crystal & space group & system & theory & result \\
\hline
Cr$_{3}$NAs(100) & I4/mcm & 10.5 Å thick film & SevenNet-0 (machine-learned potential) & surface energy 1.51 J/m² \\
M'-GdTaO$_{4}$ & - & Lu on the Gd site (Lu$_{Gd}$), substitution level 1/4 & r²SCAN & total magnetization of the cell 21 Bohr magnetons; maximum atom-resolved spin moment 6.926 Bohr magnetons \\
Cd3S2Te & Fdd2 & (010) surface, 19.2 Å film & HSE06 & avg. NN distance r$_{NN}$ 2.575 Å; distance between the top and bottom atomic planes of the slab 17.79 Å; minimum nearest-neighbour distance 2.462 Å \\
SrCu2O3 & Pmmn & Ca substituting for Sr, 1 in 8 & optPBE-vdW & density of states within about 0.4 eV of the Fermi energy 0.305 states/eV per atom \\